compound & symmetry & theory & volume [A^3/atom] \\
\hline
Ba3Bi4O12 & P4/mmm, No. 123 & r2SCAN & 16 \\
Li2MgNb4O8 & R-3m, No. 166 & HSE06 & 11 \\
pyrochlore TlTaO3 & - & r2SCAN & 15 \\
Mg4Ag3AuSb4 & I-4c2, No. 120 & r2SCAN & 22 \\